DFT results

Crystal & Space group & Case & Functional & Remark & Result \\
\hline
wurtzite AlN & - & Zr_Al–H_i pair, charge -1, Cs symmetry, local vibrational mode: the highest of 3, mainly a stretch of Zr-H & r2SCAN & - & Δω_harm (H→D at the defect) -539.6 cm⁻¹; ratio of harmonic wavenumbers before and after replacing the H atom in the defect with deuterium 1.404 \\
reaction of SiHCl2NH2 with NH3 to form SiHCl(NH2)2 and HCl in the gas phase & - & - & transition-state theory with Eckart tunneling on PBE0-D3(BJ)//ωB97X-D3(BJ) & the same calculation in ωB97M-V missed its lab check on rates & log10 k_HPL at 100 °C (k in cm³/molecule/s) -16.0; log10 k_HPL at 200 °C (k in cm³/molecule/s) -15.6; log10 k_HPL at 300 °C (k in cm³/molecule/s) -15.3; log10 k_HPL at 400 °C (k in cm³/molecule/s) -15.1 \\
monoclinic ZrO2 & - & C_O defect, on the O site with 3 Zr neighbours at a mean 2.09 Å, net spin 0 μB at charge +6 and 1 μB at charge +5 & HSE06 & it has rearranged away from the named sites; one charge is never the lowest (negative U); an unsure charge correction; the host also self-traps holes; such energies were too low in their lab check & vertical emission energy for radiative hole capture at charge state +5 0.92 eV; vertical optical ionization energy, hole to the valence band, initial charge state +6 4.50 eV \\
ZnSe & F-43m & in shear on (111) along [1-10], other stresses relaxed & r2SCAN & - & strain along the plane normal under 1.4% shear 0.0 %; strain along the plane normal under 3.5% shear 0.0 %; strain along the plane normal under 7% shear 0.0 %; strain along the plane normal under 10.5% shear 0.0 %; strain along the plane normal under 14% shear 0.0 %; strain along the plane normal under 17.5% shear 0.0 % \\